Computed values

* trigonal Ta₂MoCo₈Ni (space group P3m1), neutral Mo_Ta center (next to 10 Co, 3 Ni and 3 Ta), supercell size: 36 atoms: hybrid DFT (HSE06) (remark: doubtful: the cells may be in different spin or electronic states, so their differences needn't come from the stated change) N(E) within ~0.4 eV of EF 0.454 states/eV per atom, spin polarisation of the electronic states near the Fermi level -13.36 %, net μ_spin per cell 47.49 μB
* Y6RuO12 (space group R-3), neutral H interstitial, 38-atom cell: hybrid DFT (HSE06) N(E) within ~0.4 eV of EF 0.114 states/eV per atom, spin polarisation of the electronic states near the Fermi level 80.17 %, net μ_spin per cell 5 μB, maximum local spin moment 1.907 μB
* monoclinic Ru₅Rh₂Al₇ (space group P2/m), Cu_Rh center, substituted fraction x = 1/4: r2SCAN+rVV10 N(E) within ~0.4 eV of EF 0.521 states/eV per atom
* cubic Ti₃TaN (space group Pm-3m), neutral v_Ti center, supercell size: 40 atoms: GAM N(E) within ~0.4 eV of EF 0.791 states/eV per atom
* tetragonal Au₁₄AgAl (space group P4/mmm): MS2 N(E) within ~0.4 eV of EF 0.303 states/eV per atom
* Cu2GeS3 (space group Cm), Pd substituting for Ge, 1 in 5: rev-vdW-DF2 N(E) within ~0.4 eV of EF 0.304 states/eV per atom
* triclinic TaNb₆Ru₇ (space group P-1): DFT-PBEsol N(E) within ~0.4 eV of EF 0.570 states/eV per atom
* LaLu3Cr4C2Si4 (space group Amm2): OFR2 N(E) within ~0.4 eV of EF 0.756 states/eV per atom
* Ta2WMo (space group Fm-3m): rSCAN N(E) within ~0.4 eV of EF 0.730 states/eV per atom
* trigonal EuZn₂Sb₂ (space group P-3m1), Ga_Zn center, (0001) biaxial strain ε∥ = -2% (ordered-cell indexing), 1 of 12 sublattice sites: DFT-PBEsol N(E) within ~0.4 eV of EF 1.042 states/eV per atom, spin polarisation of the electronic states near the Fermi level 86.28 %, net μ_spin per cell 42.14 μB, maximum local spin moment 6.808 μB
* monoclinic La₆SiP₂S₃ (space group C2/m), neutral Siᵢ center, supercell size: 36 atoms: DFT (LDA) N(E) within ~0.4 eV of EF 0.351 states/eV per atom
* Y2CuZnAs2O2 (space group P-4m2), Al substituting for Zn, 1 in 4: DFT (r2SCAN) N(E) within ~0.4 eV of EF 0.179 states/eV per atom
* cubic ZrSc₃Co₈Al₄ (space group Pm-3m): hybrid DFT (HSE06) N(E) within ~0.4 eV of EF 0.413 states/eV per atom, maximum local spin moment 1.674 μB
* tetragonal Sc₄SiS₃ (space group I4/mmm), P_S center (site 1 of 2), substituted fraction x = 1/12: DFT (LDA) N(E) within ~0.4 eV of EF 0.356 states/eV per atom
* hexagonal Ta₂WMoSe₈ (space group P-6m2), neutral v_Ta center, supercell size: 36 atoms: r2SCAN+rVV10 N(E) within ~0.4 eV of EF 0.338 states/eV per atom
* La2GaAl7 (space group P-4m2), neutral Ga-on-La antisite, 30-atom cell: MS1 N(E) within ~0.4 eV of EF 0.415 states/eV per atom
* cubic MnRhCoSi (space group F-43m): optPBE-vdW N(E) within ~0.4 eV of EF 0.392 states/eV per atom, spin polarisation of the electronic states near the Fermi level 42.05 %, maximum local spin moment 3.305 μB
* orthorhombic SrPd₂SnAs (space group Cmme), Pb_As center, substituted fraction x = 1/6: AM05 N(E) within ~0.4 eV of EF 0.491 states/eV per atom
* orthorhombic Ag₂Au₆Sn (space group Imm2): HSE12s N(E) within ~0.4 eV of EF 0.239 states/eV per atom, energy of mixing ΔE_mix (reference states: Au₈Sn and Ag₈Sn, both in space group I4/mmm) -30.95 meV per atom
* Rb2CaAgF6 (space group P4/mmm), neutral F vacancy (next to 2 Ca), 30-atom cell: DFT (LDA) N(E) within ~0.4 eV of EF 0.178 states/eV per atom
* tetragonal HfCrPt₆ (space group P4/mmm), Zr_Hf center, substituted fraction x = 1/4: DFT (r2SCAN) N(E) within ~0.4 eV of EF 0.816 states/eV per atom, spin polarisation of the electronic states near the Fermi level 43.40 %, net μ_spin per cell 12.82 μB, maximum local spin moment 3.386 μB
* epsilon-tetramanganese nitride, Ag_Mn center (12-fold site), substituted fraction x = 1/32: DFT-PBEsol (remark: doubtful) N(E) within ~0.4 eV of EF 0.960 states/eV per atom, maximum local spin moment 3.205 μB
* rhombohedral Y₈GeAs₄S₃ (space group R-3m), Sn_As center (site 2 of 2), substituted fraction x = 1/8: hybrid DFT (HSE06) N(E) within ~0.4 eV of EF 0.180 states/eV per atom
* triclinic Cr₂Hf₂C₃ (space group P-1), Co_Cr center, substituted fraction x = 1/10: DFT (r2SCAN) N(E) within ~0.4 eV of EF 0.532 states/eV per atom
* tetragonal Zr₃Ge₂ (space group P4/mbm), Hf_Zr center (4-fold site), substituted fraction x = 1/18: r2SCAN+D3(BJ) N(E) within ~0.4 eV of EF 0.669 states/eV per atom
* orthorhombic MgRuO₄ (space group Pnc2), neutral Ru_Mg center, supercell size: 24 atoms: TM N(E) within ~0.4 eV of EF 0.648 states/eV per atom
* hexagonal Ti₂SiN (space group P6₃/mmc), neutral N_Si center, supercell size: 32 atoms: DFT-PBEsol N(E) within ~0.4 eV of EF 0.442 states/eV per atom
* gold (Au), Ge_Au center, substituted fraction x = 1/27: HSE12 (remark: doubtful) N(E) within ~0.4 eV of EF 0.206 states/eV per atom
* ScCu2Zn10 (space group P-1), neutral C interstitial, 26-atom cell: HISS N(E) within ~0.4 eV of EF 0.232 states/eV per atom
* hexagonal Mg₃Pt₃In₂ (space group P6₃/mcm), neutral Neᵢ center, supercell size: 32 atoms: LAK N(E) within ~0.4 eV of EF 0.310 states/eV per atom
* Zr2AuAg (space group I4/mmm): hybrid DFT (HSE06) N(E) within ~0.4 eV of EF 0.841 states/eV per atom
* triclinic Pt₅Ni₆ (space group P1): DFT (r2SCAN) N(E) within ~0.4 eV of EF 0.913 states/eV per atom, spin polarisation of the electronic states near the Fermi level -58.73 %, maximum local spin moment 0.978 μB